[HSE06 hybrid DFT] GaZnCoCu (F-43m, cubic): calculated VBM–CBM gap = 0.00 eV